formula & space group & case & theory & result \\
\hline
ZnSe & - & (10-10) film, about 10 Å thick, with Te for the outermost Se & PBE & mean nearest-neighbour distance 2.480 Å; height difference Δz between the highest and lowest atoms 9.207 Å; shortest interatomic distance between a substituted site and the remainder of the film 2.528 Å \\
LiBeAs (lithium beryllium arsenide) & P4/nmm, tetragonal & (100) face, 7.5 Å thick film & PBEsol & mean nearest-neighbour distance 2.347 Å; film thickness measured between the outermost atomic centers 5.710 Å; minimum nearest-neighbour distance 2.180 Å \\
K3Na2Cl5 (potassium sodium chloride) & Immm, orthorhombic & (100) face, 6.2 Å thick film & PBEsol & mean nearest-neighbour distance 2.864 Å; film thickness measured between the outermost atomic centers 4.393 Å; minimum nearest-neighbour distance 2.651 Å \\
Sc2AlN3 (scandium aluminum nitride) & Immm, orthorhombic & (010) face, 8.9 Å thick film & PBE & mean nearest-neighbour distance 2.127 Å; film thickness measured between the outermost atomic centers 6.661 Å; minimum nearest-neighbour distance 2.074 Å \\
(100) t-zirconium(IV) oxide surface & - & 9.0 Å thick film & PBEsol & mean nearest-neighbour distance 2.056 Å; film thickness measured between the outermost atomic centers 7.306 Å; minimum nearest-neighbour distance 2.015 Å \\
(110) delta-titanium(III) nitride surface & - & 4.5 Å thick film & PBE & mean nearest-neighbour distance 2.061 Å; film thickness measured between the outermost atomic centers 2.956 Å; minimum nearest-neighbour distance 2.014 Å \\
HfTiC (hafnium titanium carbide) & R3m, rhombohedral & (11-20) face, 7.9 Å thick film & PBEsol & mean nearest-neighbour distance 2.097 Å; film thickness measured between the outermost atomic centers 6.371 Å; minimum nearest-neighbour distance 2.005 Å \\
(11-20) Si2CGe surface & R3m, rhombohedral & 8.5 Å thick film & PBEsol & mean nearest-neighbour distance 2.067 Å; film thickness measured between the outermost atomic centers 8.585 Å; minimum nearest-neighbour distance 1.784 Å \\
MoW2S3Se3 & Cm, monoclinic & atomically thin sheet, 2 monolayers & PBE+D3(BJ) & mean nearest-neighbour distance 2.445 Å; height difference Δz between the highest and lowest atoms 9.795 Å; average interlayer distance d 6.307 Å \\
Pd-Ni compound Pd2Ni3 & C2/m, monoclinic & (100) face, 3.7 Å thick film & PBEsol & mean nearest-neighbour distance 2.465 Å; film thickness measured between the outermost atomic centers 2.765 Å; minimum nearest-neighbour distance 2.460 Å \\
zinc-blende HgSe & F-43m & (110) surface, 19.9 Å film & PBE & mean nearest-neighbour distance 2.668 Å; film thickness measured between the outermost atomic centers 18.09 Å; minimum nearest-neighbour distance 2.633 Å \\
Na3In & I4/mmm & (100) surface, 4.8 Å film & PBEsol & mean nearest-neighbour distance 3.252 Å; film thickness measured between the outermost atomic centers 3.931 Å; minimum nearest-neighbour distance 3.206 Å \\